formula; space group; theory; result
Rb2SeBr2Cl4; I4/mmm, No. 139; r2SCAN+rVV10; calculated least direct gap 2.54 eV
Sr3N2; R-3, No. 148; HSE; "calculated least direct gap 0.49 eV; calculated band gap with spin-orbit coupling 0.39 eV; calculated least direct gap with spin-orbit coupling 0.47 eV"
NiCO3; R-3c, No. 167; GW (G₀W₀@r2SCAN); "calculated least direct gap 5.42 eV; calculated band gap with spin-orbit coupling 5.39 eV; quasiparticle weight at valence top 0.71; quasiparticle weight at conduction bottom 0.69"
RhCa3NaO6; R-3c, No. 167; HSE; calculated least direct gap 1.42 eV
CoBiBa2O6; I4/mmm, No. 139; HSE; "calculated least direct gap 1.47 eV; calculated band gap with spin-orbit coupling 1.35 eV"
U2LiNaS5; I4/m, No. 87; HSE; calculated least direct gap 1.84 eV
Pa2MgS5; Pbam, No. 55; HSE; calculated least direct gap 0.67 eV
CoBaCsF6; Imma, No. 74; HSE; calculated least direct gap 4.03 eV
Li2MgGeBr6; R3; HSE; "calculated least direct gap 4.26 eV; calculated band gap with spin-orbit coupling 4.06 eV"
Cd2P2O7; P-1, No. 2; HSE; "calculated least direct gap 5.12 eV; calculated band gap with spin-orbit coupling 4.75 eV"
CuRbAsCl6; C2, No. 5; HSE; calculated least direct gap 2.20 eV
Ba2NiNpS5; Cmc21; HSE; calculated least direct gap 1.99 eV
LiCa2BiSe4; P2/m; HSE; "calculated least direct gap 2.30 eV; calculated band gap with spin-orbit coupling 1.58 eV; calculated least direct gap with spin-orbit coupling 1.64 eV"
HgCa2As2; Cmc21, No. 36; HSE; "calculated least direct gap 0.93 eV; calculated band gap with spin-orbit coupling 0.88 eV; calculated least direct gap with spin-orbit coupling 0.88 eV"
MnRb2Se2S; P-1, No. 2; r2SCAN+rVV10; calculated least direct gap 0.43 eV
TaOBrCl2; C2/m, No. 12; r2SCAN+rVV10; "calculated least direct gap 3.07 eV; calculated band gap with spin-orbit coupling 2.98 eV"